Simulation summary

| Crystal | Space group | System | Method | Remark | Result |
|---|---|---|---|---|---|
| Cd2Hg3S2Te3 | #160 | - | r²SCAN | - | volume 31.3 Å³/atom |
| Ag2Nb3Se6Te | Amm2 | (010) surface, 10.2 Å film | optB88-vdW | doubtful | DOS within ~0.2 eV of EF 0.298 states/eV per atom |
| As2La4SbTe | #10 | - | optB88-vdW | - | DOS within ~0.4 eV of EF 0.297 states/eV per atom |
| Ca3Ga3Ge2Pd | #189 | (10-10) surface plane, film thickness 6.0 Å | WC | doubtful: it includes the strain energy of another functional's geometry | specific surface energy 1.09 J m⁻² |
| BiCl6Li2Tl | #148 | neutral Cl vacancy, 30-atom cell, μi = μi(pure element) | HSE | - | defect formation energy 2.68 eV |
| FePtSc2 | #123 | (110) surface plane, film thickness 4.5 Å | r2SCAN+rVV10 | - | DOS within ~0.2 eV of EF 0.795 states/eV per atom |
| Sb2SiV4 | #15 | substitutional Ge on the Si site, substitution level 1/4 | optB88-vdW | - | DOS within ~0.4 eV of EF 0.873 states/eV per atom |
| MoSi8Ta15 | #44 | - | GGA-PBEsol | - | DOS within ~0.4 eV of EF 0.616 states/eV per atom |